Simulation summary

ZnHg2S2Se (Cmc2_1) / r2SCAN / mean atomic volume 24.8 A^3/atom
Ba2CuAg3O4 (C2/m) / r2SCAN / mean atomic volume 18.0 A^3/atom